Task: estimate the DFT-r2SCAN result for an O atom (bonded to 3 Ga; to 1 In and 2 Ga without the defect; 3.75 Å from the defect) at interstitial H (charge -1; as a hydroxyl; nearest metals Ga at 2.3 Å, Zn at 2.4 Å, In at 2.9 Å, Zn at 3.1 Å and In at 3.3 Å) in amorphous In-Ga-Zn-O (In:Ga:Zn = 2:1:2) (remark: such values missed their lab check; a learned potential made the glass; the structure isn't a minimum in HSE06; metals trap two of the electrons, and in HSE06 such forms are almost never as stable as charge +1; includes a lasting rearrangement of the glass).
Answer: C_Q(¹⁷O) 6.32 MHz and EFG tensor asymmetry 0.36

Task: estimate the DFT-r2SCAN result for an O atom (bonded to 2 In and 1 Ga; 3.52 Å from the defect) at an O vacancy (charge 0; the missing O was bonded to 2 In and 2 Ga; nearest metals In at 2.0 Å, Ga at 2.0 Å, Ga at 2.4 Å, In at 2.9 Å and In at 3.4 Å) in amorphous In-Ga oxide (In:Ga = 1:1) (remark: such values missed their lab check; a learned potential made the glass).
Answer: C_Q(¹⁷O) 6.15 MHz and EFG tensor asymmetry 0.01

Task: estimate the HSE06 on r2SCAN geometries result for an O atom (bonded to 3 In and 1 Ga; 3.85 Å from the defect) at an O vacancy holding two H (charge +2; as one H on metal and a hydroxyl; the missing O was bonded to 4 In; nearest metals In at 2.1 Å, In at 2.2 Å, In at 2.5 Å, In at 2.6 Å and Ga at 3.6 Å) in a-InGaO (In:Ga = 2:1) (remark: such values missed their lab check; a learned potential made the glass).
Answer: C_Q(¹⁷O) -3.16 MHz

Q: What does LAK on r2SCAN geometries give for an O atom (bonded to 2 In and 1 Ga; 2.94 Å from the defect) at an O vacancy (charge 0; the missing O was bonded to 1 In and 2 Ga; nearest metals Ga at 1.2 Å, In at 2.2 Å, Ga at 2.6 Å, Ga at 2.8 Å and Ga at 3.5 Å) in a-InGaO (In:Ga = 1:2) (remark: such values missed their lab check; a learned potential made the glass; the sign means little, as η is near 1)?
A: The C_Q(¹⁷O) is -4.63 MHz.

Q: What does LAK on r2SCAN geometries give for an O atom (bonded to 3 In and 1 Zn; to 2 In and 2 Zn without the defect; 2.01 Å from the defect) at an O vacancy with one H 4.1 Å away (charge -1; as H on metal; the missing O was bonded to 2 In and 2 Zn; the metals nearest to the vacant site are Zn at 1.6 Å, In at 1.8 Å, In at 2.5 Å, In at 3.1 Å and Zn at 3.3 Å) in a-InZnO (In:Zn = 1:1) (remark: such values missed their lab check; a learned potential made the glass; metals trap two of the electrons, and in HSE06 such forms are almost never as stable as charge +1)?
A: The C_Q(¹⁷O) is -0.86 MHz.

Q: What does DFT-r2SCAN give for an O atom (bonded to 2 In, 1 Ga and 1 Zn; 3.11 Å from the defect) at an O vacancy (charge +2; the missing O was bonded to 2 In and 1 Ga; nearest metals In at 2.0 Å, Ga at 2.1 Å, In at 2.7 Å, Zn at 3.1 Å and Ga at 3.1 Å) in amorphous In-Ga-Zn oxide (In:Ga:Zn = 4:1:1) (remark: such values missed their lab check; a learned potential made the glass)?
A: The C_Q(¹⁷O) is 1.79 MHz and the EFG tensor asymmetry is 0.52.

Task: estimate the DFT-r2SCAN result for an O atom (bonded to 1 In and 3 Zn; 3.40 Å from the defect) at an O vacancy with one H 3.9 Å away (charge -1; as H on metal; the missing O was bonded to 1 In and 3 Zn; the metals nearest to the vacant site are Zn at 1.5 Å, Zn at 1.7 Å, Zn at 1.8 Å, Zn at 2.6 Å and Zn at 2.9 Å) in a-InZnO (In:Zn = 1:3) (remark: such values missed their lab check; a learned potential made the glass; metals trap two of the electrons, and in HSE06 such forms are almost never as stable as charge +1).
Answer: C_Q(¹⁷O) -2.48 MHz and EFG tensor asymmetry 0.55

Task: estimate the HSE06 on r2SCAN geometries result for an O atom (bonded to 1 Ga and 2 Zn; 3.52 Å from the defect) at interstitial H (charge -1; as H on metal; nearest metals Zn at 1.6 Å, Ga at 1.8 Å, Ga at 2.9 Å, Zn at 3.1 Å and Zn at 3.2 Å) in a-GaZnO (Ga:Zn = 2:1) (remark: such values missed their lab check; a learned potential made the glass; usually not the lowest form at this charge).
Answer: C_Q(¹⁷O) 4.62 MHz

Q: What does DFT-r2SCAN give for an O atom (bonded to 1 In and 2 Ga at 1.85 to 2.18 Å) in amorphous In-Ga-Zn-O (In:Ga:Zn = 2:3:1) (no defects, quench #5) (remark: such values missed their lab check; a learned potential made the glass)?
A: The C_Q(¹⁷O) is 5.60 MHz and the EFG tensor asymmetry is 0.53.

Task: estimate the LAK on r2SCAN geometries result for an O atom (neighbours Zn at 1.93 Å (which has 3 O), In at 2.03 Å (5 O), In at 2.11 Å (5 O); 3.52 Å from the defect) at an O vacancy holding one H (charge +1; as H on metal; the missing O was bonded to 3 In and 1 Zn; nearest metals In at 2.2 Å, In at 2.3 Å, Zn at 2.7 Å, In at 2.7 Å and Zn at 3.6 Å) in amorphous In-Ga-Zn-O (In:Ga:Zn = 10:1:1) (remark: such values missed their lab check; a learned potential made the glass).
Answer: C_Q(¹⁷O) 4.02 MHz and EFG tensor asymmetry 0.53

Task: estimate the LAK on r2SCAN geometries result for an O atom (bonded to 1 In and 4 Zn; to 1 In and 3 Zn without the defect; 3.00 Å from the defect) at interstitial H (charge -1; as H on metal; nearest metals Zn at 1.8 Å, Ga at 1.8 Å, Zn at 2.2 Å, Zn at 2.5 Å and Zn at 2.7 Å) in amorphous In-Ga-Zn-O (In:Ga:Zn = 1:1:4) (remark: such values missed their lab check; a learned potential made the glass; usually not the lowest form at this charge).
Answer: C_Q(¹⁷O) -2.74 MHz

Task: estimate the DFT-r2SCAN result for an O atom (bonded to 3 Ga; 2.99 Å from the defect) at an O vacancy (charge 0; the missing O was bonded to 3 Ga; nearest metals Ga at 1.4 Å, Ga at 1.6 Å, Ga at 2.8 Å, Ga at 3.2 Å and Ga at 3.4 Å) in a-InGaO (In:Ga = 1:5) (remark: such values missed their lab check; a learned potential made the glass).
Answer: C_Q(¹⁷O) 6.59 MHz and EFG tensor asymmetry 0.15